r2SCAN run on NdO2(010) (C2/m, No. 12), 6.0 Å thick film finished: highest spin magnetic moment among all atomic sites = 2.721 μ_B
mBEEF run on NbGaF6 (R-3, No. 148), Zr_Nb defect, on 1 of 4 sublattice sites finished: highest spin magnetic moment among all atomic sites = 0.194 μ_B
r2SCAN run on Ba2VO4(001) (I4/mmm, No. 139), 13.3 Å thick film finished: highest spin magnetic moment among all atomic sites = 0.976 μ_B
PBEsol+D3(BJ) run on Ga15SeN16 (R3m, No. 160) finished: highest spin magnetic moment among all atomic sites = 0.193 μ_B
MS1 run on NaErO2 (R-3m, No. 166) finished: highest spin magnetic moment among all atomic sites = 2.883 μ_B
r²SCAN+rVV10 run on SnSb2Te4 (R-3m, No. 166), vanadium atom occupying a Sb lattice site, on 1 of 8 sublattice sites finished: highest spin magnetic moment among all atomic sites = 2.530 μ_B
HSE06 run on TlFeBr4(001) (Pnna, No. 52), 5.1 Å thick film (remark: not the ground state) finished: highest spin magnetic moment among all atomic sites = 4.002 μ_B
HSE06 run on MnNi2Zn (I4/mmm, No. 139) finished: highest spin magnetic moment among all atomic sites = 3.960 μ_B
PBEsol run on Fe2P2O7 (P2_1/c, No. 14) finished: highest spin magnetic moment among all atomic sites = 3.468 μ_B
HSE06 run on EuZnSbF (P4/nmm, No. 129) finished: highest spin magnetic moment among all atomic sites = 6.862 μ_B
HSE06 run on LiTl2TiCl6 (R-3, No. 148) finished: highest spin magnetic moment among all atomic sites = 0.891 μ_B
rSCAN run on VTeI (P21/m), sheet, 1 layer finished: highest spin magnetic moment among all atomic sites = 2.121 μ_B
HSE06 run on PbCuF4(010) (C2/m, No. 12), 11.5 Å thick film finished: highest spin magnetic moment among all atomic sites = 0.813 μ_B
r2SCAN run on Zn2SiO4 (R-3, No. 148), Sb_Zn defect (site 2 of 2), on 1 of 12 sublattice sites (remark: doubtful: differences from other cells or methods may come from unequal k-meshes, smearings or other settings) finished: highest spin magnetic moment among all atomic sites = 0.159 μ_B
HISS run on AgNiO2, thin (100)-oriented layer, ~10 Å thick, indexed on the ordered crystal's axes, outermost O replaced by Se (remark: doubtful: the k-mesh, or the interpolation on it, may be too coarse) finished: highest spin magnetic moment among all atomic sites = 1.386 μ_B
HSE12s run on Ta2VO6(11-20) (P-31m, No. 162), 10.3 Å thick film finished: highest spin magnetic moment among all atomic sites = 2.664 μ_B
EV93 run on MoMnAs, thin (110)-oriented layer, with a thickness of about 8 Å, orientation given in the ordered crystal's own axes finished: highest spin magnetic moment among all atomic sites = 1.703 μ_B
r2SCAN run on BaRhSbO6 (P312, No. 149) finished: highest spin magnetic moment among all atomic sites = 0.998 μ_B
HSE06 run on MoBiO4 (Pnc2), (010) surface, 5.4 Å film finished: highest spin magnetic moment among all atomic sites = 0.732 μ_B
HSEsol run on FeNb2S6, two-dimensional structure finished: highest spin magnetic moment among all atomic sites = 2.995 μ_B
r2SCAN run on Cs2UO2Cl4 (C2/m, No. 12), N_O defect, with 25% nitrogen (remark: doubtful: differences from other cells or methods may come from unequal k-meshes, smearings or other settings) finished: highest spin magnetic moment among all atomic sites = 0.414 μ_B
HSEsol run on Sr3LaFe4O12 (Im-3m, No. 229) finished: highest spin magnetic moment among all atomic sites = 3.743 μ_B
HSE06 run on W2TiVO8 (Pmm2, No. 25) finished: highest spin magnetic moment among all atomic sites = 2.007 μ_B
PBEsol+U run on Na4NpO5 (I4/m) finished: highest spin magnetic moment among all atomic sites = 1.275 μ_B
LDA run on YFeF6 (C2/m) finished: highest spin magnetic moment among all atomic sites = 4.285 μ_B
MS-B86bl run on FeIn2Se4(101) (I-42m, No. 121), 15.4 Å thick film finished: highest spin magnetic moment among all atomic sites = 3.391 μ_B
mBEEF run on CuHgF5 (P-1, No. 2) finished: highest spin magnetic moment among all atomic sites = 1.072 μ_B
HISS run on PdNiF6 (R-3, No. 148) finished: highest spin magnetic moment among all atomic sites = 1.815 μ_B
r2SCAN run on EuSnF7(001) (P2_1, No. 4), 8.1 Å thick film finished: highest spin magnetic moment among all atomic sites = 5.911 μ_B
AM05 run on zinc-blende ZnO, Pt_Zn defect, on 1 of 16 sublattice sites finished: highest spin magnetic moment among all atomic sites = 1.236 μ_B
r2SCAN run on orthorhombic MgSiN2 (Pna2_1, No. 33), Y_Mg defect, on 1 of 8 sublattice sites (remark: doubtful: differences from other cells or methods may come from unequal k-meshes, smearings or other settings) finished: highest spin magnetic moment among all atomic sites = 0.233 μ_B
r2SCAN run on Fe2Nb2O7(110) (C2/m, No. 12), 10.0 Å thick film finished: highest spin magnetic moment among all atomic sites = 3.526 μ_B